Calculations on the F-Sc pair (F(N)–Sc(Ga)) in wurtzite gallium mononitride (total magnetic moment 1 μB for q = +1 and 0 μB for q = 0) with DD-r2SCAN (remark: one charge is never the lowest (negative U); it has rearranged away from the named sites; such barriers missed their lab check, and real ones can be far lower) yield a classical barrier for electron capture at charge state +1 (configuration-coordinate diagram) of 0.00 eV, a Marcus activation energy for electron capture by the defect in charge state +1 of 0.00 eV, a height of the crossing point above the initial-state minimum in the configuration coordinate diagram, hole capture at q = 0 of 0.52 eV and a Marcus barrier for hole capture in charge state 0 of 0.58 eV. Calculations on interstitial K in alpha-quartz SiO2 (space group P3221) (net spin 1 μB at charge 0 and 0 μB at charge -1, in a metastable form at charge 0) with r2SCAN (remark: one charge is never the lowest (negative U); the carrier moves to other atoms on the way, and a lower barrier may exist; such barriers missed their lab check, and real ones can be far lower) yield a height of the crossing point above the initial-state minimum in the configuration coordinate diagram, hole capture at q = -1 of 1.68 eV and a Marcus barrier for hole capture in charge state -1 of 0.75 eV. Calculations on vanadium (V, which isn't a vacancy) on Ga's site in β-Ga2O3 (space group C2/m) (on the Ga site with 6 O neighbours at a mean 2.00 Å, net spin 0 μB at charge +2 and 1 μB at charge +1, in a metastable form at charge +2) with HISS (remark: from an extrapolated curve; such barriers missed their lab check, and real ones can be far lower) yield a classical barrier for electron capture at charge state +2 (configuration-coordinate diagram) of 1.55 eV. Calculations on the As-B pair (As(Si)–B(C)) in 4H-carborundum (on the quasi-cubic site of C and the quasi-cubic site of Si, net spin 1 μB at charge +1 and 0 μB at charge 0) with r2SCAN (remark: one charge would lose its carrier to a band; such barriers missed their lab check, and real ones can be far lower) yield a height of the crossing point above the initial-state minimum in the configuration coordinate diagram, hole capture at q = 0 of 0.11 eV and a Marcus barrier for hole capture in charge state 0 of 0.10 eV. Calculations on Sr on Hf's site next to interstitial Li in monoclinic HfO2 (space group P21/c) (net spin 0 μB at charge +1 and 1 μB at charge 0) with HISS (remark: one charge is never the lowest (negative U); the carrier changes its orbital on the way; one vibration describes it poorly; the host also self-traps holes; such barriers missed their lab check, and real ones can be far lower) yield a height of the crossing point above the initial-state minimum in the configuration coordinate diagram, hole capture at q = 0 of 1.27 eV.